Simulation summary

## reduced-density amorphous InGaZnO4 (ρ = 5.53 g cm⁻³), In atom (bonded to 5 O and 1 H; to 5 O without the defect; 2.06 Å from the defect) at interstitial H (charge -1; as H on metal; nearest metals In at 1.8 Å, In at 2.1 Å, Zn at 2.9 Å, In at 3.4 Å and In at 3.5 Å)
DFT-r2SCAN results
remark: such values missed their lab check, which had only other elements; a learned potential made the glass; usually not the lowest form at this charge
QCC C_Q for In-115: -161 MHz
asymmetry parameter of the nuclear quadrupole interaction: 0.73